Au6Sn2Bi (C2/c)
functional: DFT (r2SCAN)
number of electrons in occupied 5d states per Au atom: 9.7
centre of gravity of the occupied Au 5d states with respect to the Fermi energy: -4.53 eV
number of electrons in occupied 5s states per Sn atom: 1.7
centre of gravity of the occupied Sn 5s states with respect to the Fermi energy: -7.31 eV
number of electrons in occupied 5p states per Sn atom: 2.7
centre of gravity of the occupied Sn 5p states with respect to the Fermi energy: -3.62 eV

Ca4Zn3 (R-3m)
functional: DFT (r2SCAN)
unscreened Drude plasma frequency ħω_p: 2.97 eV
minimum unscreened plasma energy over polarizations: 2.86 eV
lowest-energy plasmon: 9.62 eV
LSPR quality factor −ε′/ε″ (λ = 633 nm): 1.2
solar absorptance of an opaque sample: 30 %
daylight transmission at 10 nm thickness: 53 %

YAg6Sn6 (Immm)
functional: DFT (r2SCAN)
hyperbolic window width: 0.00 eV
mean interband ε″ (800–2500 nm): 55

GaSbI (C2/m)
functional: r2SCAN+rVV10
in-plane m_e*: 0.28 m₀
conduction-band density-of-states effective mass: 0.88 m₀
conduction band effective density of states N_c at 300 K: 2.1e+19 per cm³
CB1–CB2 separation: 0.70 eV
effective mass of holes: 0.26 m₀
hole mass m_h along the layers: 0.21 m₀